Calculated properties

| Compound | Space group | Case | Method | Remark | Binding energy to the step (from its best terrace site to its best step site, positive if it gathers at steps) [eV] | Change in the step energy per length (on moving the Sn from the terrace to the step) [meV/Å] | Log10 of the ratio of its best step site's occupancy to its best terrace site's (dilute Boltzmann estimate at 25 °C) | Log10 of the ratio of its best step site's occupancy to its best terrace site's (dilute Boltzmann estimate at 200 °C) | Log10 of the ratio of its best step site's occupancy to its best terrace site's (dilute Boltzmann estimate at 400 °C) |
|---|---|---|---|---|---|---|---|---|---|
| Cu | Fm3̄m, #225 | tin impurity atom on the (111) facet, close-packed A step (square microfacet), unreconstructed vicinal (557) surface, terrace width 12.4 Å, one Sn per 7.6 Å of step length | r2SCAN+rVV10 on rescaled PBEsol geometries | not checked against measurements; sensitive to the k-mesh | 0.20 | -26 | 3.4 | 2.1 | 1.5 |